First-principles data

According to r2SCAN+rVV10, a t-Hf0.5Zr0.5O2 (101) slab in vacuum (P42/nmc, 6 cation layers) (indexed on a 3.6 × 3.6 × 5.2 Å cell, Hf and Zr in alternate planes, bare, doped with 1 Sr for Hf and 1 O vacancy per 45 Å² cell, dopants in the outermost cation layer) (remark: not checked against measurements; the doped film is only metastable) has a dopant solution energy (rocksalt SrO consumed, monoclinic HfO2 formed) of -1.892 eV per Sr and a vacuum-level step change ΔΔE_vac (doped minus undoped, dopant side minus opposite side) of -0.26 eV.

At the r2SCAN on r2SCAN+rVV10 geometries level, a free-standing (-111) film of 6 cation layers cut from monoclinic (P21/c) ZrO2 (bare, doped with 1 Sr for Zr and 1 O vacancy per 44 Å² cell, dopants in the outermost cation layer) (remark: not checked against measurements) shows a dopant solution energy (rocksalt SrO consumed, monoclinic ZrO2 formed) of -0.867 eV per Sr and a vacuum-level step change ΔΔE_vac (doped minus undoped, dopant side minus opposite side) of -1.25 eV.